First-principles data

crystal, case, method, remark, minimum log10 ratio of the uptake rate on Cu(111) to that on SiO2 at 150 °C, minimum log10 ratio of the uptake rate on Cu(111) to that on SiO2 at 250 °C, minimum log10 ratio of the uptake rate on Cu(111) to that on SiO2 at 350 °C, "upper limit of the common logarithm of the uptake rate on Cu(111) divided by that on SiO2, 150 °C", "upper limit of the common logarithm of the uptake rate on Cu(111) divided by that on SiO2, 250 °C", "upper limit of the common logarithm of the uptake rate on Cu(111) divided by that on SiO2, 350 °C"
clean copper (111) versus OH-terminated amorphous SiO2 (4.1 OH/nm²), "initial uptake of (1,3-cyclohexadiene)(methylcyclopentadienyl)iridium with no inhibitor, precursor supplied at 10 Pa", transition-state theory on rev-vdW-DF2//r2SCAN+rVV10 (no better than guessing on published processes), "this method missed its lab check on sticking probabilities; first steps on ideal surfaces, not a film's selectivity; one patch of a glass that a learned potential made; the limits are for a further step that takes 1 s or no time; the slab has a lower form; this approach missed its lab check on selectivity", -3.1, -3.1, -2.4, -0.4, 1.6, 3.2